First-principles data

TaMoSSe3 (P3m1), neutral Se vacancy (site 2 of 3), 24-atom cell, from the pure elements / rev-vdW-DF2 (remark: doubtful: it includes the strain energy of another functional's geometry) / formation energy E_f: 2.42 eV
CuAu-I-type Ga₂AsSb, neutral antimony antisite on the arsenic site, 32-atom cell, from the pure elements / DFT-PBEsol (remark: doubtful) / formation energy E_f: 0.28 eV
WS₂ (P6₃/mmc), neutral tungsten vacancy, 24-atom cell, W-rich / DFT-PBE (remark: doubtful: it includes the strain energy of another functional's geometry) / formation energy E_f: 6.16 eV
AlGa₃N₄ (Amm2), neutral nitrogen vacancy (next to 4 Ga), 32-atom cell, from the pure elements / DFT-PBEsol / formation energy E_f: 3.72 eV
Al₅GaN₆ (P3m1), neutral aluminum vacancy (site 5 of 5), 48-atom cell, from the pure elements / SevenNet-0 (machine-learned potential) / formation energy E_f: 8.88 eV
HfZrC2 (R-3m), neutral C vacancy, 28-atom cell, from the pure elements / DFT-PBE (remark: doubtful: it includes the strain energy of another functional's geometry) / formation energy E_f: 1.37 eV
IrTiSi₂ (P2₁/m), neutral titanium antisite on the iridium site, 32-atom cell, from the pure elements / DFT-r2SCAN / formation energy E_f: 0.84 eV
AlGaSb₂ (P3m1), neutral gallium antisite on the antimony site (site 6 of 6), 36-atom cell, from the pure elements / DFT (LDA) / formation energy E_f: 1.17 eV
Mo₂SSeTe₂ (P3m1), neutral tellurium vacancy (site 4 of 4), 36-atom cell, from the pure elements / rev-vdW-DF2 / formation energy E_f: 2.04 eV
lautite (CuAsS), neutral sulfur interstitial, 24-atom cell, from the pure elements / DFT-r2SCAN / formation energy E_f: 1.50 eV
NbTi₂CN₂ (P3m1), neutral carbon vacancy, 24-atom cell, from the pure elements / WC (remark: doubtful: it includes the strain energy of another functional's geometry) / formation energy E_f: 1.06 eV
AlN (R3̄m), neutral nitrogen vacancy, under +0.8% of biaxial strain in the (111) plane, 32-atom cell, N-rich / DFT-r2SCAN (remark: doubtful: it includes the strain energy of another functional's geometry) / formation energy E_f: 7.03 eV
PdTa2S3Se3 (Cm), neutral Ta vacancy (next to 3 S and 4 Se), 27-atom cell, from the pure elements / PET-OMat-S (machine-learned potential) (remark: doubtful: it includes the strain energy of another functional's geometry) / formation energy E_f: 5.55 eV
zinc-blende InSb, neutral indium vacancy, 32-atom cell, Sb-rich / DFT (LDA) (remark: doubtful: it includes the strain energy of another functional's geometry) / formation energy E_f: 2.57 eV
Ni₂PAs (P3m1), neutral nickel interstitial, 36-atom cell, from the pure elements / DFT (LDA) (remark: doubtful: it includes the strain energy of another functional's geometry) / formation energy E_f: 0.24 eV
ZnCdMg₂Te₄ (P3m1), neutral cadmium vacancy, 32-atom cell, from the pure elements / DFT-PBEsol (remark: doubtful) / formation energy E_f: 2.47 eV
Ge₂Si₃ (R3m), neutral germanium vacancy (site 1 of 4), 40-atom cell, Ge-rich / PET-OMat-S (machine-learned potential) / formation energy E_f: 3.31 eV
D03-ordered AlFe₃, neutral aluminum antisite on the iron site (next to 4 Al and 4 Fe), 32-atom cell, Fe-rich / DFT-PBEsol / formation energy E_f: 0.75 eV
TiSi (Cmmm), neutral titanium vacancy, 32-atom cell, Ti-rich / PET-OMAD-S (machine-learned potential) / formation energy E_f: 1.20 eV
ScTiH4 (R-3m), neutral Ti vacancy, 24-atom cell, from the pure elements / DFT (LDA) (remark: doubtful: it includes the strain energy of another functional's geometry) / formation energy E_f: 3.28 eV
SnTiPb₂O₆ (Pmm2), neutral oxygen vacancy (site 4 of 5), 30-atom cell, from the pure elements / PW91 (remark: doubtful: it includes the strain energy of another functional's geometry) / formation energy E_f: 2.73 eV
Sn3GeO8 (Cmmm), neutral O vacancy (site 1 of 3), 24-atom cell, from the pure elements / DFT-PBE / formation energy E_f: 3.77 eV
Hf₂Si₂PI (P4mm), neutral silicon antisite on the phosphorus site, 24-atom cell, from the pure elements / DFT-PBEsol / formation energy E_f: 1.49 eV
AlZnIr₄B₄ (C2/m), neutral interstitial hydrogen atom, 30-atom cell, from the pure elements / DFT-PBEsol / formation energy E_f: 0.91 eV